[r²SCAN with HSE06 band edges] andalusite (Al₂SiO₅), F substitutional on O, site 4g at 0.08 0.14 0, in the growth that favours it most (remark: further charges may be stable): energy of defect formation with the Fermi level at the gap centre = 0.08 eV
[r²SCAN] Ca₃BN₃ (space group P4/mmm), electron self-trapping (remark: no self-trapped carrier was found): self-trapping energy = 0.00 eV